DFT results

- interstitial H2O (molecular or as 2 OH) in a-In-Ga-Zn-O with In:Ga:Zn = 4:1:1, at a site beside a void where it rests at charge 0 as two hydroxyls, with O bonded to In at 2.06 Å, In at 2.18 Å, and O bonded to Zn at 1.98 Å, In at 2.10 Å: HSE06 (relaxed in HSE06) (remark: a learned potential made the glass; not checked against measurements, and a related check on crystals missed; one site in one model; includes a lasting rearrangement of the glass) total energy of the two-hydroxyl configuration minus that of the molecular configuration -1.23 eV
- one added water molecule (whole or as two hydroxyls) in amorphous InGaZnO4, at a site beside a void where it rests at charge 0 as two hydroxyls, with O bonded to Ga at 1.87 Å, In at 2.23 Å, and O bonded to Zn at 1.99 Å, In at 2.12 Å: HSE06 (remark: a learned potential made the glass; not checked against measurements, and a related check on crystals missed; one site in one model) total energy of the two-hydroxyl configuration minus that of the molecular configuration -0.21 eV